Ru growth on Ru(10-15) by thermal ALD with alternating pulses of Ru(acac)2(CO)2 and O3, doses: 10 Pa for 2 s then 100 Pa for 10 s, with 5 s purges, acac: acetylacetonate | a mean-field microkinetic model on RPBE//rev-vdW-DF2 (worse than guessing on published processes) (remark: this model missed its lab check; every site acts as a step edge in the model; the precursor already loosens a ligand as it lands; the model has no sink for the precursor's carbon, so any that stays limits growth; saturation is unsure, as dense layers rebuild the surface; etching; that may be false, as this functional puts deposition too far uphill; etching may be this functional's error) | net Ru loading per cycle at T = 200 °C -0.40 atoms/nm² | net Ru loading per cycle at T = 300 °C -170 atoms/nm²